Computed values

Q: What does r2SCAN50 give for a neutral N vacancy (V_N) (site 2 of 3) in WMnCa2N4 [#31] (32-atom host supercell)?
A: The computed E_gap (HOMO-LUMO) is 2.671 eV, the net spin magnetisation per cell is 1 Bohr magnetons and the maximum atom-resolved spin moment is 4.341 Bohr magnetons.

Q: What does HSE06 give for Tl substituting for Hg (Tl_Hg) in GaHg2AgTe4 [#121] (1-in-8 replacement) (remark: doubtful: a missing or small moment may come from starting with too little spin, or none)?
A: The computed E_gap (HOMO-LUMO) is 0.000 eV.

Q: What does MGGAC give for Si substituting for N (Si_N) (site 2 of 6) in Al3GaIn2N6 [#6] (16.7% Si doping)?
A: The computed E_gap (HOMO-LUMO) is 0.000 eV.

Q: What does LDA give for the neutral C self-interstitial (C_i) in MgCO3 [#150] (45-atom host supercell)?
A: The computed E_gap (HOMO-LUMO) is 1.708 eV.

Q: What does HSE06 give for Cl substituting for S (Cl_S) (site 3 of 3) in AlNiY3S7 [#173] (1-in-14 replacement)?
A: The computed E_gap (HOMO-LUMO) is 1.405 eV, the net spin magnetisation per cell is 3 Bohr magnetons and the maximum atom-resolved spin moment is 1.453 Bohr magnetons.

Task: estimate the HISS result for a neutral Cl-on-Te antisite in a sheet of RhTeCl (36-atom cell).
Answer: computed E_gap (HOMO-LUMO) 1.304 eV, net spin magnetisation per cell 1 Bohr magnetons and maximum atom-resolved spin moment 0.818 Bohr magnetons

Q: What does DD-r2SCANH give for a neutral Hg-on-Na antisite in Na2HgBr4 [Cmmm] (28-atom cell)?
A: The computed E_gap (HOMO-LUMO) is 1.941 eV, the net spin magnetisation per cell is 1 Bohr magnetons and the maximum atom-resolved spin moment is 0.500 Bohr magnetons.

Q: What does LDA give for Mo substituting for Hf (Mo_Hf) in Zn5Zr4Hf [#123] (1-in-4 replacement)?
A: The computed E_gap (HOMO-LUMO) is 0.000 eV.

Q: What does MGGAC give for O substituting for F (O_F) in rutile MgF2 (12.5% O doping)?
A: The computed E_gap (HOMO-LUMO) is 2.691 eV.

Q: What does r²SCAN give for Sn substituting for Sb (Sn_Sb) (site 1 of 4) in Al3Ga5As4Sb4 [#8] (1-in-8 replacement) (remark: doubtful: the moment doesn't fit the electron count, so bands are partly filled on this k-mesh)?
A: The computed E_gap (HOMO-LUMO) is 0.000 eV.

Task: estimate the DD-PBE0 result for La substituting for Sr (La_Sr) (10-fold site) in AlSr3O4F [#140] (1-in-12 replacement).
Answer: computed E_gap (HOMO-LUMO) 0.000 eV

Task: estimate the GGA-PBEsol result for Ge substituting for Al (next to 1 As and 3 P) in Al4PAsSb2 [R3m] (1 in 16) (remark: doubtful: the moment doesn't fit the electron count, so bands are partly filled on this k-mesh).
Answer: computed E_gap (HOMO-LUMO) 0.000 eV

Task: estimate the GGA-PBEsol result for a neutral Si vacancy (V_Si) (site 3 of 6) in Si3Ge2Sn [#25] (24-atom host supercell).
Answer: computed E_gap (HOMO-LUMO) 0.000 eV

Task: estimate the LDA result for Ag substituting for Cd in CdZnO2 [Pna21] (1 in 8).
Answer: computed E_gap (HOMO-LUMO) 0.000 eV

Task: estimate the GGA-PBEsol result for Au substituting for Cd (Au_Cd) in stannite SnCdCu2Te4 (1-in-4 replacement).
Answer: computed E_gap (HOMO-LUMO) 0.000 eV

Q: What does GGA-PBEsol give for S substituting for P (S_P) (site 2 of 2) in In5P4Sb [#119] (12.5% S doping)?
A: The computed E_gap (HOMO-LUMO) is 0.000 eV.